DFT results

rhombohedral CuLaO3 / MS-B86bl (remark: doubtful: it includes the strain energy of another functional's geometry) / formation energy -1.92 eV/atom